DFT results

DFT (LDA) predicts that KLaS2 (space group R-3m, #166) has an E_form of -2.02 eV/atom.
PET-MAD-S 1.6 (machine-learned potential) predicts that NbTiN2 (space group P4/nmm) has an E_form of -1.58 eV/atom.
DFT (r2SCAN) gives ordered Mg0.75Cd0.25O (space group Pm-3m, #221) (remark: doubtful: it includes the strain energy of another functional's geometry) an E_form of -2.45 eV/atom.
DFT (LDA) predicts that RuMg (space group P-6m2) has an E_form of 0.21 eV/atom.